Computed values

PBE+D3(BJ) gives Ti₂Hf₃Te₁₀ (P-3m1) a density of states within about 0.4 eV of the Fermi level of 0.388 states/eV per atom. MACE-MPA-0+D3(BJ) (machine-learned potential) gives c-BN (-2.4% [110] uniaxial strain) a lowest optical phonon at the zone centre (negative if imaginary) of 975.8 cm⁻¹.